Ca/O co-doped AlN (2.08% Ca on metal sites, 2.08% O on anion sites) constrained to the flat-layered hexagonal geometry, 0 GPa, Al₄₇CaN₄₇O quasirandom supercell, single configuration
functional: PBEsol
remark: not checked against measurements
energy above the wurtzite phase: 180.1 meV per formula unit

zinc blende AlN co-doped with 12.5% Sr and 12.5% Ge on the cation sites, 0 GPa, Al₃₆Sr₆Ge₆N₄₈ quasirandom supercell, single configuration
functional: r2SCAN
remark: not checked against measurements
energy above the wurtzite phase: 32.8 meV per formula unit

zinc blende GaN co-doped with 16.7% Mg and 16.7% Ge on the cation sites, 0 GPa, Ga₃₂Mg₈Ge₈N₄₈ quasirandom supercell, single configuration
functional: r2SCAN
remark: not checked against measurements
energy above the wurtzite phase: 1.9 meV per formula unit

sphalerite-type AlN with 2.08% Hf occupancy of the cation sites and 2.08% C occupancy of the anion sites, 0 GPa, Al₄₇HfCN₄₇ quasirandom supercell, single configuration
functional: r²SCAN+rVV10
remark: not checked against measurements
energy above the wurtzite phase: 55.4 meV per formula unit

GaN:Fe (8.33 cat%), layered hexagonal structure with the layers fixed flat, 0 GPa, Ga₄₄Fe₄N₄₈ quasirandom supercell, single configuration
functional: HSE06 on r²SCAN+rVV10 geometries
remark: not checked against measurements
energy above the wurtzite phase: 453.3 meV per formula unit

sphalerite-type Zn₀.₆₇Mg₀.₃₃O with Se on 4.17% of the anion positions, 0 GPa, Zn₃₂Mg₁₆O₄₆Se₂ quasirandom supercell, single configuration
functional: r²SCAN+rVV10
remark: not checked against measurements
energy above the wurtzite phase: 24.1 meV per formula unit

zinc blende GaN co-doped with 37.5% Zn and 12.5% W on the cation sites, 0 GPa, Ga₂₄Zn₁₈W₆N₄₈ quasirandom supercell, single configuration
functional: PBEsol
remark: not checked against measurements; a structure has almost no gap, so the k-mesh may be too coarse
energy above the wurtzite phase: -51.6 meV per formula unit

(Mg, Zr)-codoped AlN in the rocksalt structure (25% and 25% of cation sites, respectively), 0 GPa, Al₂₄Mg₁₂Zr₁₂N₄₈ quasirandom supercell, single configuration
functional: PBEsol
remark: the same calculation in r2SCAN+rVV10 missed its lab check
energy above the wurtzite phase: -75.2 meV per formula unit

(Li, Y)-codoped ZnO in the rocksalt structure (16.7% and 16.7% of cation sites, respectively), 0 GPa, Zn₃₂Li₈Y₈O₄₈ quasirandom supercell, single configuration
functional: HSE06 on r²SCAN+rVV10 geometries
remark: the same calculation in r2SCAN+rVV10 missed its lab check
energy above the wurtzite phase: 82.4 meV per formula unit

sphalerite-type Al₀.₆₇Sc₀.₃₃N with 8.33% Si occupancy of the cation sites and 8.33% C occupancy of the anion sites, 0 GPa, Al₂₈Sc₁₆Si₄C₄N₄₄ quasirandom supercell, single configuration
functional: PBEsol
remark: not checked against measurements
energy above the wurtzite phase: 99.3 meV per formula unit

zinc blende GaN with Li on 16.7% of the cation sites and Nb on 16.7% of the cation sites, stress-free, one quasi-random Ga32Li8Nb8N48 cell
functional: r2SCAN
remark: not checked against measurements
energy above the wurtzite phase: -20.4 meV per formula unit

sphalerite-type Al₀.₆₇Sc₀.₃₃N with As on 8.33% of the anion positions, 0 GPa, Al₃₂Sc₁₆N₄₄As₄ quasirandom supercell, single configuration
functional: HSE06 on r²SCAN+rVV10 geometries
remark: not checked against measurements
energy above the wurtzite phase: 103.7 meV per formula unit

held-flat layered hexagonal Al₀.₇₅Sc₀.₂₅N with As on the anion site at 2.08% occupancy, 0 GPa, Al₃₆Sc₁₂N₄₇As quasirandom supercell, single configuration
functional: LDA
remark: not checked against measurements
energy above the wurtzite phase: 118.5 meV per formula unit

(Li, Hf) co-doped layered hexagonal AlN with 12.5% Li and 25% Hf on the cation sites, layers held flat, 0 GPa, Al₃₀Hf₁₂Li₆N₄₈ quasirandom supercell, single configuration
functional: HSE06 on r²SCAN+rVV10 geometries
remark: not checked against measurements
energy above the wurtzite phase: 30.3 meV per formula unit

layered hexagonal (held flat) GaN with Cr on 16.7% of the cation sites, stress-free, one quasi-random Ga40Cr8N48 cell
functional: PBEsol
remark: not checked against measurements
energy above the wurtzite phase: 335.0 meV per formula unit

zinc blende AlN with C on 4.17% of the anion sites and O on 4.17% of the anion sites, stress-free, Al48C2N44O2 cell
functional: LDA
remark: not checked against measurements
energy above the wurtzite phase: 45.7 meV per formula unit